Within GGA-PBEsol, the band of the O-H stretch of weakly hydrogen-bonded OH bonded to Si (the higher in wavenumber of 2 such; 2 modes per cell) at the reacting site before the step O-H* + Hf(MeCp)2Me(OMe) → O-Hf(MeCp)Me(OMe)* + MeCpH on (101) surface of α-cristobalite SiO2 with 4.9 Q³ silanols/nm² (simulation cell of 1.6 nm²) (remark: such values missed their lab check in r2SCAN+rVV10) is found to have an intensity-weighted ⟨ν̃_harm⟩ of 3588 1/cm.